Computed values

PBEsol run on YNbO4 [Cmcm] (remark: doubtful) finished: directional harmonic mean hole mass ⟨1/mh*⟩⁻¹ = 2.139 m_e